Within r2SCAN, a neutral Co-site vacancy in trigonal Al₆Cu₂CoIr (#156) (periodic cell with 40 atoms) is found to have a mean outward displacement of first-shell atoms from the defect site of 0.039 Å and a maximum host-atom displacement of 0.187 Å.
Within PBEsol, a neutral Y antisite on the Au site (next to 3 Au, 5 Ga and 2 Y) in triclinic Ga₂Au₃Y (#2) (periodic cell with 24 atoms) is found to have a mean outward displacement of first-shell atoms from the defect site of 0.090 Å and a maximum host-atom displacement of 0.988 Å.
A neutral Co vacancy in TaMoRh3Co3 (P-6m2) (24-atom cell) was studied in r2SCAN, where its mean outward displacement of first-shell atoms from the defect site equals 0.000 Å and its maximum host-atom displacement equals 0.074 Å.
Within r2SCAN, a neutral Ca-site vacancy in tetragonal CaSr₂SbBr₃ (#123) (periodic cell with 28 atoms) is found to have a mean outward displacement of first-shell atoms from the defect site of 0.201 Å and a maximum host-atom displacement of 0.286 Å.
Within PBEsol, a neutral Mn vacancy in Hf2CrMn3 (R-3m) (24-atom cell) is found to have a mean outward displacement of first-shell atoms from the defect site of -0.020 Å and a maximum host-atom displacement of 0.061 Å.
Within r2SCAN, a neutral Pd-site vacancy (next to 4 Nb and 8 Pd) in tetragonal CuPd₆Nb (#123) (periodic cell with 32 atoms) is found to have a mean outward displacement of first-shell atoms from the defect site of -0.057 Å and a maximum host-atom displacement of 0.072 Å.
Within r2SCAN, a neutral Pb-site vacancy (next to 6 S) in rhombohedral Pb₇S₆Se (#148) (periodic cell with 28 atoms) is found to have a mean outward displacement of first-shell atoms from the defect site of 0.159 Å and a maximum host-atom displacement of 0.182 Å.
Within r2SCAN, a neutral Ti vacancy (15-fold site) in Ti6V7 (R-3m) (52-atom cell) is found to have a mean outward displacement of first-shell atoms from the defect site of 0.083 Å and a maximum host-atom displacement of 0.141 Å.
Within r2SCAN, a neutral Sc-site vacancy in cubic PbPd₂Sc (#225) (periodic cell with 32 atoms) is found to have a mean outward displacement of first-shell atoms from the defect site of 0.106 Å and a maximum host-atom displacement of 0.106 Å.
A neutral Cd-site vacancy in monoclinic Cd₂SnO₄ (cadmium stannate) (#12) (periodic cell with 28 atoms) was studied in PBEsol, where its mean outward displacement of first-shell atoms from the defect site equals 0.198 Å and its maximum host-atom displacement equals 0.632 Å.
A neutral Se antisite on the Tl site in rhombohedral TlLaSe₂ (#166) (periodic cell with 28 atoms) was studied in r2SCAN, where its mean outward displacement of first-shell atoms from the defect site equals 0.008 Å and its maximum host-atom displacement equals 0.028 Å.
A neutral Pd-on-Lu antisite in LuPdAs (P31m) (27-atom cell) was studied in PBEsol, where its mean outward displacement of first-shell atoms from the defect site equals -0.014 Å and its maximum host-atom displacement equals 0.112 Å.